DFT results

When cubic NiRh3Al8 in Pm-3m is calculated with vdW-DF-cx (remark: doubtful: it includes the strain energy of another functional's geometry), the alloy formation enthalpy from the Fm-3m parent compounds RhAl2 and NiAl2 is 6.117 meV per atom.

When tetragonal NiRhAl4 in P4/mmm is calculated with HSE06 (remark: doubtful: it includes the strain energy of another functional's geometry), the alloy formation enthalpy from the Fm-3m parent compounds RhAl2 and NiAl2 is 4.357 meV per atom.